Calculated properties

We ran r²SCAN+rVV10 on P63/mmc La(0001) on R3c LiTaO3(11-20) and found that its shortest interatomic distance across the interface is 2.33 angstrom and its interface dipole potential step ΔV is -0.92 eV. When P63/mmc BN(0001) on P4/nmm BaHCl(001) is calculated with r²SCAN+rVV10, the work of separation per unit area is 0.26 J m⁻², the shortest interatomic distance across the interface is 3.19 angstrom and the interface dipole potential step ΔV is -0.54 eV. We ran DFT-r2SCAN on Ru3Pt deposited on zirconia (remark: a learned potential made the glass) and found that its work function of the metal surface exposed by separating the interface is 4.696 eV and its work per unit area to separate the interface without relaxation is 1.890 J m⁻². When the junction between Zn0.75Mg0.25O and zinc oxide on Zn0.75Mg0.25O(0001) is calculated with HSE06 with spin–orbit coupling, the band offset CBM(ZnO) − CBM(Mg0.25Zn0.75O) is -0.362 eV, the calculated band gap of Zn0.75Mg0.25O is 3.037 eV and the calculated band gap of ZnO is 2.472 eV.